Simulation summary

cubic SrTiO3 (Pm-3m) with Zr on 3.7% of the Ti sites (6.2×10²⁰ cm⁻³), periodic array of neutral dopants, at the undoped r2SCAN lattice, no spin-orbit coupling | TASK on r²SCAN geometries (remark: not checked against measurements; forms that distort the whole host were lower) | band velocity relative to the undoped band's (corrected for the array's band folding, conduction band, at the level that one electron per dopant would reach): 1.02 | spectral weight kept by the unfolded band (conduction band, at the level that one electron per dopant would reach): 81 % | share of the band on Zr (conduction band, at the level that one electron per dopant would reach): 0.2 % | share of the band on the replaced atom before doping (conduction band, at the level that one electron per dopant would reach): 3.6 %
GaP (F-43m) at 6.25% Si occupancy of the P site (1.5×10²¹ Si atoms per cm³), periodically doped with neutral impurities, r2SCAN cell parameters from before doping, excluding SOC | TASK on r²SCAN geometries (remark: not checked against measurements; the mass is rough, as the band is strongly mixed) | band velocity relative to the undoped band's (corrected for the array's band folding, at the Fermi surface): 1.02
silicon-doped InSb (F-43m) with a dopant concentration of 2.3×10²⁰ atoms/cm³ (1.56% of the antimony replaced), periodic doping, neutral charge state, lattice vectors held at pristine r2SCAN+rVV10 values, SOC off | TASK on r²SCAN geometries (remark: not checked against measurements) | band velocity relative to the undoped band's (corrected for the array's band folding, at the Fermi surface): 0.99 | spectral weight kept by the unfolded band (at the Fermi surface): 99 % | share of the band on Si (at the Fermi surface): 0.9 % | share of the band on the replaced atom before doping (at the Fermi surface): 1.3 %
aluminum-doped InP (F-43m) with a dopant concentration of 6.1×10²⁰ atoms/cm³ (3.12% of the indium replaced), periodic doping, neutral charge state, lattice vectors held at pristine r2SCAN+rVV10 values, SOC off | LAK on r²SCAN geometries (remark: not checked against measurements) | band velocity relative to the undoped band's (corrected for the array's band folding, conduction band, at the level that one electron per dopant would reach): 0.99 | spectral weight kept by the unfolded band (conduction band, at the level that one electron per dopant would reach): 99 % | share of the band on Al (conduction band, at the level that one electron per dopant would reach): 1.0 % | share of the band on the replaced atom before doping (conduction band, at the level that one electron per dopant would reach): 1.9 %
Tc-doped 2H-MoTe2 (P63/mmc) with 4.17% of Mo sites substituted (5.4×10²⁰ cm⁻³), layered bulk, q = 0 dopants in a periodic supercell, cell fixed at the host r2SCAN+rVV10 lattice, dopant site mm2, spin-orbit coupling not included | LAK on r²SCAN+rVV10 geometries (remark: not checked against measurements; another form is close in energy, and other methods may prefer it) | band velocity relative to the undoped band's (corrected for the array's band folding, conduction band, at the level that one electron per dopant would reach): 0.92 | spectral weight kept by the unfolded band (conduction band, at the level that one electron per dopant would reach): 83 % | share of the band on Tc (conduction band, at the level that one electron per dopant would reach): 9.5 % | share of the band on the replaced atom before doping (conduction band, at the level that one electron per dopant would reach): 3.1 %
InAs (F-43m) with Ca on 1.56% of the In sites (2.8×10²⁰ cm⁻³), periodic array of neutral dopants, at the undoped r2SCAN+rVV10 lattice, no spin-orbit coupling | TASK on r²SCAN geometries (remark: not checked against measurements) | band velocity relative to the undoped band's (corrected for the array's band folding, at the Fermi surface): 0.89 | spectral weight kept by the unfolded band (at the Fermi surface): 93 % | share of the band on Ca (at the Fermi surface): 1.3 % | share of the band on the replaced atom before doping (at the Fermi surface): 0.4 %
P-4m2 phase of GaAlAs2 in which zinc substitutes for 12.5% of the gallium atoms (1.4×10²¹ dopants per cm³), ordered alloy supercell, periodic charge-neutral doping, pristine r2SCAN lattice constants, SOC not included | LAK on r²SCAN geometries (remark: not checked against measurements) | band velocity relative to the undoped band's (corrected for the array's band folding, at the Fermi surface): 0.99 | spectral weight kept by the unfolded band (at the Fermi surface): 83 % | share of the band on Zn (at the Fermi surface): 5.6 % | share of the band on the replaced atom before doping (at the Fermi surface): 2.0 %
ZnO (P63mc) with H on 1.39% of the O sites (5.9×10²⁰ cm⁻³), periodic array of neutral dopants, at the undoped r2SCAN lattice, no spin-orbit coupling | TASK on r²SCAN geometries (remark: not checked against measurements) | band velocity relative to the undoped band's (corrected for the array's band folding, at the Fermi surface): 0.92 | spectral weight kept by the unfolded band (at the Fermi surface): 93 % | share of the band on H (at the Fermi surface): 0.5 % | share of the band on the replaced atom before doping (at the Fermi surface): 0.7 %
manganese-doped GaAs (F-43m) with a dopant concentration of 6.9×10²⁰ atoms/cm³ (3.12% of the gallium replaced), periodic doping, neutral charge state, lattice vectors held at pristine r2SCAN values, -43m symmetry at the dopant, SOC off | LAK on r²SCAN geometries (remark: not checked against measurements; the mass is rough, as the band is strongly mixed) | band velocity relative to the undoped band's (corrected for the array's band folding, at the Fermi surface): 0.94
Si (Fd-3m) with Be on 0.781% of the Si sites (3.9×10²⁰ cm⁻³), periodic array of neutral dopants, at the undoped r2SCAN lattice, no spin-orbit coupling | LAK on r²SCAN geometries (remark: not checked against measurements; the mass is rough, as the band is strongly mixed) | band velocity relative to the undoped band's (corrected for the array's band folding, at the Fermi surface): 0.90
beryllium-doped AlP (F-43m) with a dopant concentration of 7.6×10²⁰ atoms/cm³ (3.12% of the aluminum replaced), periodically doped with neutral impurities, r2SCAN cell parameters from before doping, excluding SOC | r2SCAN meta-GGA (remark: not checked against measurements) | band velocity relative to the undoped band's (corrected for the array's band folding, at the Fermi surface): 0.99 | spectral weight kept by the unfolded band (at the Fermi surface): 96 % | share of the band on Be (at the Fermi surface): 1.3 % | share of the band on the replaced atom before doping (at the Fermi surface): 0.5 %
Pmc2₁ MgZnO2 with an Sn-for-Zn substitution level of 3.12% (6.6×10²⁰ cm⁻³), ordered alloy supercell, periodic charge-neutral doping, pristine r2SCAN lattice constants, SOC not included | LAK on r²SCAN geometries (remark: not checked against measurements) | band velocity relative to the undoped band's (corrected for the array's band folding, conduction band, at the level that one electron per dopant would reach): 0.93 | spectral weight kept by the unfolded band (conduction band, at the level that one electron per dopant would reach): 82 % | share of the band on Sn (conduction band, at the level that one electron per dopant would reach): 3.3 % | share of the band on the replaced atom before doping (conduction band, at the level that one electron per dopant would reach): 1.0 %
crystalline InGaZnO4 (R3m) at a substitutional Se doping level of 1.4×10²¹/cm³ (Ga-site fraction 11.1%), crystal with separate Ga and Zn layers, neutral dopants in a periodic supercell, undoped r2SCAN lattice parameters, C_s site symmetry, without SOC | HSE06 on r²SCAN geometries (remark: not checked against measurements; another form is close in energy, and other methods may prefer it) | band velocity relative to the undoped band's (corrected for the array's band folding, conduction band, at the level that one electron per dopant would reach): 0.95 | spectral weight kept by the unfolded band (conduction band, at the level that one electron per dopant would reach): 85 % | share of the band on Se (conduction band, at the level that one electron per dopant would reach): 2.5 % | share of the band on the replaced atom before doping (conduction band, at the level that one electron per dopant would reach): 1.8 %
lithium-doped ZnTe (F-43m) with a dopant concentration of 5.6×10²⁰ atoms/cm³ (3.12% of the zinc replaced), periodic doping, neutral charge state, lattice vectors held at pristine r2SCAN+rVV10 values, SOC off | LAK on r²SCAN geometries (remark: not checked against measurements) | band velocity relative to the undoped band's (corrected for the array's band folding, at the Fermi surface): 0.97 | spectral weight kept by the unfolded band (at the Fermi surface): 98 % | share of the band on Li (at the Fermi surface): 0.4 % | share of the band on the replaced atom before doping (at the Fermi surface): 0.6 %
zinc-blende SiC (3C, F-43m) with 3.12% Se substitution on the C sublattice (1.5×10²¹ dopants/cm³), periodically doped with neutral impurities, r2SCAN cell parameters from before doping, excluding SOC | TASK on r²SCAN geometries (remark: not checked against measurements; the mass is rough, as the band is strongly mixed) | band velocity relative to the undoped band's (corrected for the array's band folding, at the Fermi surface): 1.01
Si3Ge (P-4m2) with a substitutional Tl concentration of 7.5×10²⁰/cm³ (6.25% of Ge lattice sites), ordered alloy supercell, periodic charge-neutral doping, pristine r2SCAN lattice constants, SOC not included | r2SCAN meta-GGA (remark: not checked against measurements) | band velocity relative to the undoped band's (corrected for the array's band folding, at the Fermi surface): 0.97 | spectral weight kept by the unfolded band (at the Fermi surface): 73 % | share of the band on Tl (at the Fermi surface): 9.3 % | share of the band on the replaced atom before doping (at the Fermi surface): 2.1 %